Calculated properties

Formula; Space group; System; Theory; Remark; Result
orthorhombic Hf-Ir-Al compound HfIr2Al3; No. 26; -; DFT (r2SCAN); -; asymmetry parameter of the electric field gradient at Hf 0.89
tetragonal magnesium gallium tin arsenide MgGa2SnAs4; No. 121; -; r2SCAN+rVV10 and r2SCAN; -; hole effective mass including the polaron correction 0.43 m_0
cubic Hf-Fe-Pd-Al compound HfFePdAl; No. 216; -; r2SCAN+SOC; -; "orbital magnetic moment of iron with spins along c 0.040 μB; orbital moment μL of Fe for spins parallel to the a axis 0.033 μB"
tetragonal Sr2TeF2; No. 139; Sr_i, Δμ at the growth limit of lowest defect ΔHf; r2SCAN with HSE06 band edges; further charges may be stable; formation energy E_f of the defect with charge +2 for a Fermi level at the top of the valence band 0.99 eV
orthorhombic calcium copper oxide CaCuO2; No. 63; -; r2SCAN shifted to the HSE06 gap; -; Abbe number 12
La2AuGe3; Imm2; 197Au Mössbauer spectrum; DFT (r2SCAN); -; "QS(Au) 2.05 mm/s; Vzz(Au) 19.3 ×10²¹ V/m²; asymmetry parameter of the electric field gradient at Au 0.16"
monoclinic thallium manganese vanadium fluoride TlMnVF6; No. 5; -; r2SCAN+SOC; -; "m_orb(Mn) for M ∥ b 0.002 μB; Mn orbital magnetic moment (spin quantization axis along [−0.17 0 1]) 0.002 μB; V orbital magnetic moment (spin quantization axis along [−0.17 0 1]) -0.036 μB"
TlAg2AuBr8; P-1; -; r2SCAN+rVV10; -; "Vzz(Au) -5.24 ×10²¹ V/m²; asymmetry parameter of the electric field gradient at Au 0.41"
orthorhombic cesium sodium titanium oxide CsNaTiO3; No. 63; Al_Ti; r2SCAN with HSE06 band edges; -; transition level ε(0/+) measured from the VBM 0.85 eV
YScO3; Pnma; Zr on Sc's site; r2SCAN with HSE06 band edges; further charges may be stable; transition level ε(3−/2−) measured down from the CBM 0.26 eV
monoclinic calcium aluminum nitride Ca3AlN3; No. 14; p-type carriers; r2SCAN+SOC; The holes are so heavy that they may hop rather than move in bands, which the calculation assumes; "highest power factor normalised by the relaxation time at 300 K 13 ×10¹⁰ W/(m K² s); highest power factor normalised by the relaxation time at 600 K 15 ×10¹⁰ W/(m K² s); highest power factor normalised by the relaxation time at 900 K 16 ×10¹⁰ W/(m K² s)"
LiYbAlF6; P-31c; -; GW (G0W0@HSE06); -; computed energy gap 6.44 eV